Computed values

Ba2SrSb2 (P-3m1) | HSE12s | computed smallest direct gap 1.080 eV
HgMg₂S₂Se (No. 160) | PBEsol (remark: doubtful) | mean electronic relative permittivity 6.401 | long-wavelength refractive index (mean over directions) 2.530